Ca2GeS4 (space group No. 62) | r²SCAN+rVV10 | formation energy per atom: -1.6 eV atom⁻¹
(111)-oriented VSi2 surface (space group No. 70) | r2SCAN meta-GGA | γ_surf: 2.1 J m⁻²
Sr(NH2)2 (space group No. 14) | r2SCAN meta-GGA | ε_elec from r2SCAN: 2.72
CdI (space group No. 160) | DD-RSH-CAM with spin-orbit coupling | calculated Eg: 3.1 eV
ordered Mg0.2Zn0.8O (space group No. 4) | r2SCAN meta-GGA | formation energy per atom: -1.9 eV atom⁻¹
Sr2YN2 (space group No. 166) | r2SCAN meta-GGA | shear modulus μ: 16 GPa | modulus of elasticity: 43 GPa
HoScPd (space group Pnma) | r2SCAN meta-GGA (remark: 4f moments left out) | net spin moment: 0.0 μB/atom
K2CaTe2 (space group No. 142) | r²SCAN+rVV10 | formation energy per atom: -1.4 eV atom⁻¹